DFT results

formula & symmetry & system & functional & result \\
\hline
Na$_4$TiP$_2$O$_9$ & Cmme, orthorhombic & +4.5% [010]/[100] shear strain & r2SCAN & computed VBM–CBM gap 3.3 eV \\
CoCuAl2 & P3m1 & - & LDA & computed VBM–CBM gap 0.0 eV \\
GaAlBN$_3$ & P3m1, trigonal & - & PET-OMat-S (machine-learned potential) & mean atomic volume 9 Å³/atom \\
CuGaSTe & I2$_1$2$_1$2$_1$, orthorhombic & (010) in-plane biaxial strain of -1.6% & PBE & a-axis lattice constant 5.617 Å; unit-cell parameter b 5.871 Å; lattice parameter c 11.24 Å; crystallographic density D$_x$ 5.248 g/cm³; mean NN distance 2.411 Å; min. Te–1NN distance 2.586 Å \\
ordered Ga$_{0.5}$Al$_{0.5}$P & P$\bar{4}$m2, tetragonal & +1.5% strain along the [100] axis, no transverse cell relaxation & PBE & lowest optical phonon frequency at Γ (imaginary shown as negative) 124.3 1/cm \\
2H-silver cobalt oxide & - & - & HSE03 & computed VBM–CBM gap 2.5 eV \\
Hf2SSeTe2 & P3m1, trigonal & keeping the Mo2SSeTe2 lattice & LDA & density of states within about 0.2 eV of the Fermi energy 0.856 states/eV per atom \\
SrAl2ZrO6 & P4/mmm & - & PBE0@PBE & computed E$_g$^dir 5.035 eV \\